Simulation summary

Formula & Space group & System & Method & Remark & Result \\
\hline
BaCaAg2Zn2 & #164 & - & HSEsol+SOC & - & DOS near EF (about ±0.2 eV) 0.513 states/eV per atom \\
Sc2RuPd & #123 & Nb-for-Sc substitution (Nb_Sc), site fraction 1/16 & GGA-PBEsol & - & DOS near EF (about ±0.4 eV) 0.447 states/eV per atom \\
Ag5Cu6Al & #8 & neutral H interstitial defect (H_i), supercell of 36 atoms & GGA-PBEsol & - & DOS near EF (about ±0.4 eV) 0.272 states/eV per atom \\
AgAlS2 & Pna21 & (010) surface, 15.7 Å film & HSE06 hybrid DFT & - & IP 6.8 eV \\
Na2TlInS4 & P2/m & neutral Na vacancy (site 2 of 2), 32-atom cell, from the pure elements & DFT-LDA & doubtful: it includes the strain energy of another functional's geometry & formation enthalpy 3.3 eV \\
YSc3BiTe3 & #38 & - & LAK & doubtful: it includes the strain energy of another functional's geometry & mixing enthalpy with respect to Cmmm Sc4BiTe3 and Cmmm Y4BiTe3 9.549 meV per atom \\
RhPt2Bi4 & - & (001) film, about 12 Å thick (on the ordered crystal's own axes), with Sb for the outermost Bi & r2SCAN meta-GGA & - & WF 4.7 eV \\
SrBiAs & #63 & (0 0 1) slab, 6.5 Å thick layer & r²SCAN+D3(BJ)+SOC & doubtful: it includes the strain energy of another functional's geometry & surface energy 0.6 J/m2 \\